crystal, space group, case, theory, result
Sn4S5TeSe2, "Cm, monoclinic", "antimony substitutional on sulfur (site 4 of 4), on 1 of 10 sublattice sites", DFT (LDA), N(E) within ~0.4 eV of E_F 0.216 states/eV per atom
post-perovskite IrCaO3, -, "neutral oxygen vacancy defect (5-fold site), 30-atom supercell", DFT (r2SCAN), N(E) within ~0.4 eV of E_F 0.381 states/eV per atom; spin polarisation in the vicinity of the Fermi level -14.03 %